Ta (Im$\bar{3}$m, #229), interstitial F at the 1/2⟨111⟩ edge dislocation, Burgers vector b = 1/2⟨111⟩, ξ = ⟨112⟩, glide on (110), linear defect density of 1 per 8.0 Å by PBEsol → shortest interatomic distance to F at the core 2.14 Å, Loewdin partial charge of the fluorine atom at the dislocation core -0.34 e, core-centre distance of the minimum-energy site 2.1 Å, ΔV/V (Voronoi) of its most favorable site in the clean core 6.9 %